DFT results

RPBE run on Fe ad-cluster of 3 atoms on Co(0001), most favorable lying-down configuration finished: shortest Fe-Fe distance in the cluster = 2.68 Å, nearest-neighbour distance to surface Co = 2.34 Å, Σq_Bader over the cluster atoms = 0.54 e, cluster net spin magnetic moment from Hirshfeld analysis = 9.6 μB, adhesion energy relative to the free cluster frozen in its supported geometry (positive = bound) = 7.42 eV
r²SCAN+rVV10 run on a 3-atom Fe cluster on a free monolayer of MoS2, with one top S in 16 missing, lowest heaped or upright form finished: shortest Fe-Fe distance in the cluster = 2.19 Å, nearest-neighbour distance to surface S = 2.29 Å, Σq_Bader over the cluster atoms = 0.76 e, cluster net spin magnetic moment from Hirshfeld analysis = 9.0 μB, adhesion energy relative to the free cluster frozen in its supported geometry (positive = bound) = 5.11 eV